First-principles data

Task: estimate the RPBE ΔSCF on r2SCAN+rVV10 geometries result for a C atom (bonded to H and 2 C, and to Cu of the surface; one of 3 alike) of intact adsorbed (1,3-cyclohexadiene)(methylcyclopentadienyl)iridium on adsorbate-free Cu(111) (coverage 0.67 per nm²) (remark: not checked against measurements; partly dissociated, with a bond stretched by over 18%).
Answer: core-level C 1s binding-energy shift (relative to C bonded to H, 2 C and Ir in gaseous Ir(MeCp)(chd), a mean over 3 such atoms, after adding the adsorbate-free surface's work function) -1.45 eV

Task: estimate the DFT-PBEsol result for P_Mo at the coincidence interface of tetragonal MoSi₂(110) with 3C-SiC(111) terminated by Si (one solute atom per 0.71 nm², matched at 4:9 surface cells, rotated by 0.1°, SiC strained by -2% and -2.3%) (remark: the same calculation in r2SCAN missed its lab check; an idealized interface, with no sites tried inside the SiC).
Answer: Rice-Wang change in the work of separation per solute atom (negative if embrittling) (solute on the MoSi2 fracture surface) -1.31 eV

Q: What does hybrid DFT (HSE06) give for a niobium-for-gallium substitution in zinc-blende gallium monophosphide (charge +1, spin 1/2, about D2d symmetry, nucleus: P with 4 Ga at 2.35 to 2.36 Å, 4.55 Å from the atom with the most spin, mean of 4 alike) (remark: the isotropic part lacks core polarization)?
A: The principal ³¹P hyperfine value (smallest in size) is 0.62 MHz, the principal ³¹P hyperfine value (middle in size) is -2.16 MHz and the principal ³¹P hyperfine value (largest in size) is -2.31 MHz.

Q: What does RPBE//rev-vdW-DF2 give for the reaction Ru(PhEt)(chd)* → Ru(chd)* + PhEt* on Ru(0001) precovered with 7.5 O per nm² (1.59 nm² cell, PhEt: ethylbenzene, chd: 1,3-cyclohexadiene) (remark: any barrier to entering the layer is left out)?
A: The energy of the transition state relative to the gas-phase reactant is 1.34 eV.

Task: estimate the DD-r2SCAN result for a vanadium-for-zinc substitution in zinc-blende ZnS (net spin 2 μB at charge +1 and 3 μB at charge 0) (remark: from an extrapolated curve; such barriers missed their lab check, and real ones can be far lower).
Answer: classical capture barrier from the configuration-coordinate curves (electron capture at charge +1) 1.20 eV

Q: What does PBE0-D3(BJ)//ωB97X-D3(BJ) give for the reactant complex of the gas-phase abstraction Rh(MeCp)(chd) + Cl → Rh(cyclo[CH2CHCHCHCHCH])(MeCp) + HCl (doublet; chd: 1,3-cyclohexadiene) (remark: not checked against measurements)?
A: The enthalpy at 298 K relative to the separated reactants is -179.6 kJ/mol.

Task: estimate the rev-vdW-DF2 result for Hf(HCl)Cp(NH)Cl adsorbed on Hf/N-terminated HfN(100) (remark: some starts fell apart, so it may be short-lived).
Answer: shortest bond from adsorbate Hf to surface N 2.10 Å, shortest bond from adsorbate Hf to surface Hf 3.06 Å, shortest bond from adsorbate C to surface Hf 2.38 Å, shortest bond from adsorbate Cl to surface Hf 2.70 Å, shortest bond from adsorbate N to surface Hf 2.12 Å and longest Hf-C bond length within the adsorbate 2.35 Å

Q: What does r2SCAN+rVV10 give for the reaction O-H* + Al(iPr)3 → O-Al(iPr)2* + C3H8 (first ligand exchange) on hydroxylated α-Al2O3(0001), with 15.3 bridging OH per nm² (1.37 nm² cell) (remark: this method missed its lab check on barriers; the saddle covers only part of the step)?
A: The activation barrier (from the adsorbed state) is 0.75 eV, the transition-state energy (relative to the separated reactants) is -0.94 eV, the reverse barrier (from the adsorbed products) is 2.31 eV and the overall barrier (largest rise from any state to a later one, desorption included) is 0.75 eV.